Computed values

r²SCAN+rVV10 run on hydrogen-terminated silicon (111) with one hydrogen atom on every surface atom, band of the antisymmetric deformation of CH3 bonded to C (mixed with the scissor of CH2 bonded to C and N; 7 modes per cell) at the reacting site after the step Si-H* + Hf(NEtMe)4 → Si-Hf(NEtMe)3* + HNEtMe, computational cell 1.2 nm² in area (remark: not checked against measurements; this method's intensities are noisy on Si and Ge, and weak ones by twofold or more; the product may have lower forms) finished: infrared intensity (per cell, field normal to the surface) = 0.9 km/mol
r²SCAN+rVV10 run on amorphous SiO2 surface carrying 4.1 × 10¹⁴ OH/cm², band of the O-H stretch of hydrogen-bonded OH bonded to Si (the 2nd highest in wavenumber of 3 such; one mode per cell) at the reacting site after the step O-H* + SiMe2(NMe2)2 → O-SiMe(NMe2)2* + CH4, computational cell 1.5 nm² in area (remark: not checked against measurements; one small patch, and a learned potential made the glass; the product may have lower forms) finished: infrared intensity (per cell, field normal to the surface) = 0.0 km/mol